DFT results

Formula, Symmetry, Method, Remark, Energy of mixing from GaAlO3 and YAlO3 in the R32 structure [meV/atom]
YGaAl2O6, R3, DFT (LDA), doubtful: it includes the strain energy of another functional's geometry, -21.45